Calculated properties

Crystal  Space group  Case  Method  Remark  Result
rutile TiO2  P42/mnm  Hg on Ti's site, net spin 1 μB at charge -1 and 0 μB at charge -2  r2SCAN  one charge is never the lowest (negative U); depends on the cell's size; such values missed their lab check  effective phonon energy at charge -1, -1/-2 configuration coordinate 33 meV; E_rel (q = -2, from the q = -1 geometry) 0.77 eV; Huang–Rhys factor S for relaxation in charge state -2 from the geometry of charge state -1 18; effective phonon energy at charge -2, -1/-2 configuration coordinate 34 meV; emission linewidth at 0 K for electron capture by the -1 charge state 0.48 eV
α-Al2O3  R-3c  Mg on Al's site, net spin 1 μB at charge 0 and 0 μB at charge -1  r2SCAN  depends on the cell's size; such values missed their lab check  effective phonon energy at charge 0, 0/-1 configuration coordinate 53 meV; E_rel (q = -1, from the q = 0 geometry) 0.45 eV; Huang–Rhys factor S for relaxation in charge state -1 from the geometry of charge state 0 4.5; effective phonon energy at charge -1, 0/-1 configuration coordinate 70 meV; emission linewidth at 0 K for electron capture by the 0 charge state 0.52 eV
α-quartz silica  -  aluminum incorporated on the silicon sublattice next to germanium incorporated on the silicon sublattice, total spin moment of 2 μB in the +1 charge state and 1 μB in the 0 charge state, with a metastable structure in the +1 charge state  r2SCAN  the pair isn't bound at some charges; one charge would lose its carrier to a band; depends on the cell's size; such values missed their lab check  effective phonon energy at charge +1, +1/0 configuration coordinate 22 meV; E_rel (q = 0, from the q = +1 geometry) 0.40 eV; Huang–Rhys factor S for relaxation in charge state 0 from the geometry of charge state +1 4.9; effective phonon energy at charge 0, +1/0 configuration coordinate 29 meV; emission linewidth at 0 K for electron capture by the +1 charge state 0.49 eV